When the etch step (*Si)2(*SiF)Si• + HCl(g) → (*Si)2(*SiF)SiCl + H(g) (the dangling bond taking Cl from HCl) on Si(100)-(2×1), with one F on each dimer atom (1.18 nm² cell) is calculated with HSE06-D3(BJ)//r²SCAN+rVV10 with a ωB97M-V cluster correction (remark: not checked against measurements), the initial-state adsorption energy Ead (negative for binding) is -0.29 eV, the relative energy of the separated products (separated reactants = 0) is 0.34 eV, the reaction energy from separated reactants to adsorbed products is 0.36 eV and the energy required to desorb the volatile reaction product is -0.02 eV. When the reaction O-SiH2(NEt2)* + O → O-SiH(NEt2)* + OH (hydrogen abstraction by a radical; following O-H* + SiH2(NEt2)2 → O-SiH2(NEt2)* + HNEt2; the grafted Si is bonded to one O of the surface) on low-cristobalite SiO2(101) with 4.9 single silanol groups per square nanometre (cell cross-section 1.63 nm² parallel to the surface) is calculated with RPBE//r²SCAN+rVV10 (remark: not checked against measurements), the pre-reaction adsorption energy, negative when bound is 0.10 eV and the reaction energy after desorption of the gaseous product, relative to the separated reactants is -0.66 eV.